Computed values

near-interface Ge vacancy in HfO2/Ge(001), HfO2/Ge(001) interface 1 at the upper face of the Ge, 7.5 Å deep in Ge, site with Ge coordination number 4
functional: TASK
remark: one site in one model; not converged with the cell's size; the same calculation in HSE06 missed its lab check
trap energy ET − EV for the -1/-2 transition, referenced to the Ge valence band: 0.38 eV
trap energy ET − EV for the -2/-3 transition, referenced to the Ge valence band: 0.70 eV

normal Ge–Ge bond carrying an added F atom close to the Ge(001)/GeO2 interface, at a depth of 1.1 Å in the Ge from interface 1
functional: TASK
remark: one site in one model; a metastable level in HSE06; the same calculation in HSE06 missed its lab check
trap energy ET − EV for the +1/0 transition, referenced to the Ge valence band: 0.29 eV

interstitial H near the Ge(001)/Al2O3 interface, 0.2 Å into the Ge from interface 1, the upper (001) face of Ge against Al2O3, bonded to 1 O at charge +1, bonded to 1 Ge at charge -1
functional: HISS
remark: one site in one model; a metastable level in HSE06; not converged with the cell's size; the same calculation in HSE06 missed its lab check
trap energy ET − EV for the 0/-1 transition, referenced to the Ge valence band: 0.21 eV